First-principles data

tantalum niobium tungsten silicide TaNbW2Si8 (space group Cmm2), (010) surface, 12.0 Å film | GGA-PBEsol | surface formation energy: 2.43 J/m²
Hg3S2Te (space group P3m1), (11-20) surface, 4.4 Å film | r²SCAN | surface formation energy: 0.11 J/m²
AlN (space group F-43m), (110) surface, 4.6 Å film | GGA-PBEsol | surface formation energy: 2.51 J/m²
ordered Hf0.5Zr0.5O2 (space group P21), (001) surface, 15.8 Å film | GGA-PBE | surface formation energy: 1.99 J/m²